Computed values

When a-SiO2/largely crystalline HfO2 with a dipole layer of mixed oxide, 75% La plus 25% Lu is calculated with r2SCAN with HSE06's opening (remark: a learned potential made the glass), the theoretical slab energy gap (Ec − Ev) is 5.000 eV.
When largely disordered Be3Ta deposited on HfO2, with 2 O/nm² at the interface is calculated with r2SCAN (remark: a learned potential made the glass), the electrode work function (WF) after interface cleavage is 4.289 eV and the unrelaxed Wad is 3.571 J/m².
When the AlSb/Ga0.8125In0.1875Sb interface on GaSb(001) is calculated with HSE06 + spin-orbit coupling, the electron barrier from AlSb into Ga0.8125In0.1875Sb is -0.521 eV, the hole barrier from AlSb into Ga0.8125In0.1875Sb is -0.510 eV, the theoretical Eg(AlSb) is 1.456 eV and the theoretical Eg(In0.1875Ga0.8125Sb) is 0.425 eV.
When GaN(000-1) contacted by Yb3Si5 is calculated with r2SCAN, the interface energy per unit area is 0.87 J/m².
We ran HSE06 + spin-orbit coupling on the ZnSe/ZnTe0.5625S0.4375 interface on GaAs(001) and found that its electron barrier from ZnSe into ZnTe0.5625S0.4375 is 0.333 eV, its hole barrier from ZnSe into ZnTe0.5625S0.4375 is -0.669 eV, its theoretical Eg(ZnSe) is 2.318 eV and its theoretical Eg(ZnS0.4375Te0.5625) is 1.982 eV.
When Ge(111) contacted by TaTe2 is calculated with r2SCAN with HSE06 band edges (remark: this method failed its lab check), the Schottky barrier height for electrons is 0.68 eV and the Schottky barrier height for holes is -0.03 eV.
We ran r2SCAN+rVV10 on the Fe2B(101)/TiAlN2(001) [rock salt (100)] interface and found that its work of separation W_sep is 3.06 J/m², its minimum distance across the interface d_min is 2.00 angstrom and its work function difference (Fe2B minus TiAlN2) is 2.61 eV.
When GaN covered by Y0.7Ti0.3O1.65 is calculated with r2SCAN with hybrid band edges (remark: a learned potential made the glass; this method failed a lab check: barrier for electrons), the conduction-band offset ΔEc (Y0.7Ti0.3O1.65 relative to GaN) is 1.311 eV.
We ran r2SCAN+rVV10 on the W2C(010)/LiNbO2(0001) interface (remark: this method failed a lab check: work of separation) and found that its work of separation W_sep is 1.21 J/m².
We ran r2SCAN+rVV10 on the PtSn2(110)/TaTe2(20-1) interface and found that its work of separation W_sep is 0.46 J/m², its minimum distance across the interface d_min is 2.94 angstrom and its work function difference (PtSn2 minus TaTe2) is -0.60 eV.
When La0.5Bi0.5Ga0.5Sc0.5O3/KTaO3 on BaTiO3(001) is calculated with a dielectric-dependent hybrid + spin-orbit coupling, the hole barrier from La0.5Bi0.5Ga0.5Sc0.5O3 into KTaO3 is 0.934 eV, the theoretical Eg(La0.5Bi0.5Ga0.5Sc0.5O3) is 3.845 eV and the theoretical Eg(KTaO3) is 3.768 eV.
When the Ta2C(0001)/LaVO4(010) interface is calculated with r2SCAN+rVV10, the minimum distance across the interface d_min is 1.97 angstrom and the interface dipole barrier is 1.11 eV.
We ran r2SCAN+rVV10 on R32 Ni3S2(10-11) on P-6m2 WC(10-10) and found that its work of separation W_sep is 2.51 J/m², its minimum distance across the interface d_min is 1.79 angstrom and its work function difference (Ni3S2 minus WC) is -0.80 eV.
When the In0.0625Al0.25Ga0.6875N/Al0.6875In0.3125N interface on GaN(0001) is calculated with HSE06 + spin-orbit coupling, the electron barrier from In0.0625Al0.25Ga0.6875N into Al0.6875In0.3125N is -0.302 eV and the theoretical Eg(In0.0625Al0.25Ga0.6875N) is 3.473 eV.
When Sn in place of Si at the interface of PtSi(110) on Si(111) (1.3×10¹⁴ per cm²) is calculated with HSE06 (remark: an idealized interface; the same calculation in r2SCAN failed its lab check), the solute segregation energy ΔE_seg referenced to a bulk-like site in Si is -0.95 eV, the segregation energy from bulk PtSi is -1.15 eV, the ΔE for impurity transfer (bulk Si → bulk PtSi) is 0.20 eV and the change in the conduction-band Schottky barrier with dopant segregation (doped − undoped) is -0.03 eV.
When W3Lu on amorphous ZrO2 is calculated with r2SCAN (remark: a learned potential made the glass), the electrode work function (WF) after interface cleavage is 3.202 eV and the unrelaxed Wad is 3.924 J/m².
When GaN covered by Sc0.9Al0.1O1.5 is calculated with r2SCAN with hybrid band edges (remark: a learned potential made the glass), the valence-band offset ΔEv (hole barrier) is 0.938 eV.
We ran r2SCAN with hybrid band edges on GaN covered by La0.9Sn0.1O1.55 (remark: a learned potential made the glass; this method failed a lab check: barrier for electrons) and found that its conduction-band offset ΔEc (La0.9Sn0.1O1.55 relative to GaN) is 1.283 eV.
We ran r2SCAN on Si(100) contacted by RhIn and found that its interface energy per unit area is -0.14 J/m².
When the Hf3Ge2(110)/ZnTiO3(10-14) interface is calculated with r2SCAN+rVV10 (remark: this method failed a lab check: work of separation), the work of separation W_sep is 2.77 J/m².
We ran r2SCAN on La in place of Ti at the interface of C49-TiSi2(010) on Si0.5Ge0.5(001) (1.62×10¹⁴ per cm²) (remark: a lone dopant may differ; an idealized interface; this method failed its lab check) and found that its n-type Schottky barrier height is 0.33 eV and its p-type SBH is 0.26 eV.
We ran r2SCAN+rVV10 on the Cu(001)/BAs(110) interface and found that its interfacial separation is 1.97 angstrom.
When Rh on AlAs(110) is calculated with r2SCAN, the interface energy per unit area is -0.13 J/m².
We ran r2SCAN+rVV10 on the Co(0001)/ScN(001) interface (remark: this method failed its lab check) and found that its work of separation W_sep is 1.80 J/m², its min(W_sep, 2γ_metal) is 1.80 J/m² and its wetting angle θ is 107 °.
We ran r2SCAN+rVV10 with HSE06 band edges on TaSi2(0001) on top of Ag5SbS4(110) (remark: this method failed a lab check: a barrier's change between two metals on one substrate) and found that its Schottky barrier height for electrons is 0.43 eV and its Schottky barrier height for holes is 1.05 eV.
When single-layer HfSe2 contacted by Al(100) is calculated with r2SCAN+rVV10, the work per unit area to rigidly separate the interface is 0.376 J/m², the interfacial spacing is 3.068 angstrom, the work function Φ of the contact is 4.448 eV and the change in E_vac after adding the 2D layer is 0.528 eV.
We ran r2SCAN on ZnO(10-10) contacted by Rh2Sn and found that its interface energy per unit area is 0.65 J/m².
When the GaP(110)/CrSi2(10-10) interface is calculated with r2SCAN+rVV10, the minimum distance across the interface d_min is 2.24 angstrom.
When Y3Si5 on Si(001), with segregated C is calculated with r2SCAN, the interface energy per unit area is 1.11 J/m².
We ran r2SCAN+rVV10 with HSE06 band edges on P63/m Si3N4(10-10) on Fm-3m MgO(100) and found that its hole barrier from Si3N4 into MgO is 1.80 eV and its electron barrier from MgO into Si3N4 is 0.90 eV.
When W impurity on the Ti site at the interface between C54-phase TiSi2(111) and Si(001) (2D concentration of 1.12×10¹⁴ atoms per cm²) is calculated with HSE06 (remark: an idealized interface; the same calculation in r2SCAN failed its lab check), the n-type Schottky barrier height is 0.46 eV and the p-type SBH is 0.69 eV.
When the Ir(001)/rutile-structured GeO2(110) interface is calculated with r2SCAN+rVV10 with HSE06 band edges, the Schottky barrier height for electrons is 1.07 eV.